When a substitutional Pt impurity in Si (charge -1, spin 1/2, about C1 symmetry, nucleus: Si with 4 Si at 2.35 to 2.38 Å, 3.76 Å from the atom with the most spin) is calculated with hybrid DFT (HSE06) (remark: not the lowest state that a search found; the ground state is unsure; rough, as it's sensitive to the k-mesh; the isotropic part lacks core polarization), the principal ²⁹Si hyperfine value (smallest in size) is -25.1 MHz, the principal ²⁹Si hyperfine value (middle in size) is -25.8 MHz and the principal ²⁹Si hyperfine value (largest in size) is -35.0 MHz.